Simulation summary

formula & system & functional & remark & result \\
\hline
polar orthorhombic (Pca21) HfO2 with Gd on 6.25% of the cation sites and compensating vacancies on 1.56% of the O sites & (001) film at +1% biaxial strain, one quasi-random Hf30Gd2O63 cell, single domain, axis 1 the long one and 3 along the polarization as counted from fluorite & r2SCAN+rVV10 & - & e33 (clamped-ion) 0.56 C/m²; internal-strain contribution to the piezoelectric constant e33 -2.25 C/m²; elastic stiffness coefficient C33, clamped-ion contribution 432 GPa \\
Pca2₁ ZrO$_2$ & (011) film with ε$_{xx}$ = ε$_{yy}$ = 0% in the film plane, monodomain, index 1 for the long axis, index 3 for the polarization direction relative to fluorite & r2SCAN+rVV10 & - & e33 (clamped-ion) 0.66 C/m²; internal-strain contribution to the piezoelectric constant e33 -2.32 C/m²; elastic stiffness coefficient C33, clamped-ion contribution 423 GPa \\
wurtzite Al0.83Sc0.17N with Y on 8.33% of the cation sites & stress-free, one quasi-random Al36Sc8Y4N48 cell, single domain & r2SCAN+rVV10 & - & e33 (clamped-ion) -0.50 C/m²; internal-strain contribution to the piezoelectric constant e33 2.66 C/m²; elastic stiffness coefficient C33, clamped-ion contribution 385 GPa \\
w-GaN:Fe with Fe at 25% of cation sites & zero pressure, one Ga$_{36}$Fe$_{12}$N$_{48}$ SQS, single-domain state & r2SCAN+rVV10 & the gap is narrow, which makes responses unsure; an electronic state is unsure & e33 (clamped-ion) -1.06 C/m²; internal-strain contribution to the piezoelectric constant e33 1.86 C/m²; elastic stiffness coefficient C33, clamped-ion contribution 431 GPa \\
Ca-Ti co-doped wurtzite AlN with 16.7% Ca and 16.7% Ti on the cation sites & (0001) film, -1% epitaxial strain, one Al$_{32}$Ca$_8$Ti$_8$N$_{48}$ SQS supercell, single-domain state & r2SCAN+rVV10 & - & e33 (clamped-ion) -0.64 C/m²; internal-strain contribution to the piezoelectric constant e33 1.95 C/m²; elastic stiffness coefficient C33, clamped-ion contribution 390 GPa \\
polar Pca2₁ ZrO$_2$ containing Ba on 3.12% of cation sites together with compensating O-site vacancies on 1.56% of O sites & (111) film with ε$_{xx}$ = ε$_{yy}$ = +2% in the film plane, one quasirandom Zr$_{31}$BaO$_{63}$ supercell, monodomain, index 1 for the long axis, index 3 for the polarization direction relative to fluorite & r2SCAN+rVV10 & - & e33 (clamped-ion) 0.60 C/m²; internal-strain contribution to the piezoelectric constant e33 -2.11 C/m²; elastic stiffness coefficient C33, clamped-ion contribution 395 GPa \\
w-AlN:Fe with Fe at 4.17% of cation sites & zero pressure, one Al$_{46}$Fe$_2$N$_{48}$ SQS, single-domain state & r2SCAN+rVV10 & - & e33 (clamped-ion) -0.48 C/m²; internal-strain contribution to the piezoelectric constant e33 1.95 C/m²; elastic stiffness coefficient C33, clamped-ion contribution 468 GPa \\
wurtzite Al0.75Sc0.25N with O on 6.25% of the anion sites and compensating vacancies on 2.08% of the cation sites & (0001) film at -3% biaxial strain, one quasi-random Al35Sc12N45O3 cell, single domain & r2SCAN+rVV10 & - & e33 (clamped-ion) -0.65 C/m²; internal-strain contribution to the piezoelectric constant e33 1.99 C/m²; elastic stiffness coefficient C33, clamped-ion contribution 436 GPa \\
Pca2₁ Hf$_{0.5}$Zr$_{0.5}$O$_2$ & (111) film with ε$_{xx}$ = ε$_{yy}$ = -2% in the film plane, one quasirandom Hf$_{16}$Zr$_{16}$O$_{64}$ supercell, monodomain, index 1 for the long axis, index 3 for the polarization direction relative to fluorite & r2SCAN+rVV10 & - & e33 (clamped-ion) 0.65 C/m²; internal-strain contribution to the piezoelectric constant e33 -2.59 C/m²; elastic stiffness coefficient C33, clamped-ion contribution 460 GPa \\
polar Pca2₁ HfO$_2$ containing Ba on 3.12% of cation sites together with compensating O-site vacancies on 1.56% of O sites & (001) film with ε$_{xx}$ = ε$_{yy}$ = 0% in the film plane, one quasirandom Hf$_{31}$BaO$_{63}$ supercell, monodomain, index 1 for the long axis, index 3 for the polarization direction relative to fluorite & r2SCAN+rVV10 & - & e33 (clamped-ion) 0.58 C/m²; internal-strain contribution to the piezoelectric constant e33 -1.99 C/m²; elastic stiffness coefficient C33, clamped-ion contribution 438 GPa \\
Li-In co-doped wurtzite ZnO with 4.17% Li and 4.17% In on the cation sites & zero pressure, one Zn$_{44}$Li$_2$In$_2$O$_{48}$ SQS, single-domain state & r2SCAN+rVV10 & - & e33 (clamped-ion) -0.64 C/m²; internal-strain contribution to the piezoelectric constant e33 2.06 C/m²; elastic stiffness coefficient C33, clamped-ion contribution 305 GPa \\
w-Ga$_{0.75}$Sc$_{0.25}$N:In with In at 4.17% of cation sites & zero pressure, one Ga$_{34}$Sc$_{12}$In$_2$N$_{48}$ SQS, single-domain state & r2SCAN+rVV10 & - & e33 (clamped-ion) -0.87 C/m²; internal-strain contribution to the piezoelectric constant e33 2.40 C/m²; elastic stiffness coefficient C33, clamped-ion contribution 377 GPa \\
w-ZnO:Ca with Ca at 25% of cation sites & (0001) film, 0% epitaxial strain, one Zn$_{36}$Ca$_{12}$O$_{48}$ SQS supercell, single-domain state & r2SCAN+rVV10 & - & e33 (clamped-ion) -0.54 C/m²; internal-strain contribution to the piezoelectric constant e33 2.37 C/m²; elastic stiffness coefficient C33, clamped-ion contribution 250 GPa \\
polar orthorhombic HfO$_2$ (space group 29) with a cation-site Ce fraction of 6.25% & (001) film with ε$_{xx}$ = ε$_{yy}$ = 0% in the film plane, one quasirandom Hf$_{30}$Ce$_2$O$_{64}$ supercell, monodomain, index 1 for the long axis, index 3 for the polarization direction relative to fluorite & r2SCAN+rVV10 & - & e33 (clamped-ion) 0.63 C/m²; internal-strain contribution to the piezoelectric constant e33 -2.11 C/m²; elastic stiffness coefficient C33, clamped-ion contribution 445 GPa \\
Mg-Ta co-doped wurtzite AlN with 25% Mg and 12.5% Ta on the cation sites & (0001) film, 0% epitaxial strain, one Al$_{30}$Mg$_{12}$Ta$_6$N$_{48}$ SQS supercell, single-domain state & r2SCAN+rVV10 & - & e33 (clamped-ion) -0.46 C/m²; internal-strain contribution to the piezoelectric constant e33 2.51 C/m²; elastic stiffness coefficient C33, clamped-ion contribution 403 GPa \\
Zn-W co-doped wurtzite GaN with 6.25% Zn and 2.08% W on the cation sites & zero pressure, one Ga$_{44}$Zn$_3$WN$_{48}$ SQS, single-domain state & r2SCAN+rVV10 & - & e33 (clamped-ion) -0.87 C/m²; internal-strain contribution to the piezoelectric constant e33 1.65 C/m²; elastic stiffness coefficient C33, clamped-ion contribution 454 GPa \\
w-GaN:Lu with Lu at 33.3% of cation sites & (0001) film, -3% epitaxial strain, one Ga$_{32}$Lu$_{16}$N$_{48}$ SQS supercell, single-domain state & r2SCAN+rVV10 & - & e33 (clamped-ion) -0.97 C/m²; internal-strain contribution to the piezoelectric constant e33 1.85 C/m²; elastic stiffness coefficient C33, clamped-ion contribution 386 GPa \\
polar orthorhombic (Pca21) Hf0.5Zr0.5O2 with Ce on 6.25% of the cation sites & (111) film at +2% biaxial strain, one quasi-random Hf15Zr15Ce2O64 cell, single domain, axis 1 the long one and 3 along the polarization as counted from fluorite & r2SCAN+rVV10 & - & e33 (clamped-ion) 0.62 C/m²; internal-strain contribution to the piezoelectric constant e33 -2.15 C/m²; elastic stiffness coefficient C33, clamped-ion contribution 412 GPa \\
Na-Al co-doped wurtzite ZnO with 8.33% Na and 8.33% Al on the cation sites & zero pressure, one Zn$_{40}$Na$_4$Al$_4$O$_{48}$ SQS, single-domain state & r2SCAN+rVV10 & - & e33 (clamped-ion) -0.56 C/m²; internal-strain contribution to the piezoelectric constant e33 1.89 C/m²; elastic stiffness coefficient C33, clamped-ion contribution 300 GPa \\
Ca-Hf co-doped wurtzite AlN with 16.7% Ca and 16.7% Hf on the cation sites & (0001) film, -3% epitaxial strain, one Al$_{32}$Ca$_8$Hf$_8$N$_{48}$ SQS supercell, single-domain state & r2SCAN+rVV10 & - & e33 (clamped-ion) -0.66 C/m²; internal-strain contribution to the piezoelectric constant e33 1.71 C/m²; elastic stiffness coefficient C33, clamped-ion contribution 415 GPa \\
w-AlN with 50% Sc on the cation sublattice, ordered as complete columns parallel to c & relaxed lattice, Al$_{24}$Sc$_{24}$N$_{48}$ simulation cell, single ferroelectric domain & r2SCAN+rVV10 & functionals disagree widely & e33 (clamped-ion) -0.41 C/m²; internal-strain contribution to the piezoelectric constant e33 3.95 C/m² \\
w-GaN:In with In at 33.3% of cation sites & (0001) film, +1% epitaxial strain, one Ga$_{32}$In$_{16}$N$_{48}$ SQS supercell, single-domain state & r2SCAN+rVV10 & - & e33 (clamped-ion) -0.81 C/m²; internal-strain contribution to the piezoelectric constant e33 1.93 C/m²; elastic stiffness coefficient C33, clamped-ion contribution 389 GPa \\
w-AlN:Sc with Sc at 37.5% of cation sites & zero pressure, one Al$_{30}$Sc$_{18}$N$_{48}$ SQS, single-domain state & r2SCAN+rVV10 & - & e33 (clamped-ion) -0.52 C/m²; internal-strain contribution to the piezoelectric constant e33 3.12 C/m²; elastic stiffness coefficient C33, clamped-ion contribution 351 GPa \\
w-Al$_{0.75}$Sc$_{0.25}$N:Y with Y at 16.7% of cation sites & (0001) film, -3% epitaxial strain, one Al$_{28}$Sc$_{12}$Y$_8$N$_{48}$ SQS supercell, single-domain state & r2SCAN+rVV10 & - & e33 (clamped-ion) -0.69 C/m²; internal-strain contribution to the piezoelectric constant e33 2.43 C/m²; elastic stiffness coefficient C33, clamped-ion contribution 373 GPa \\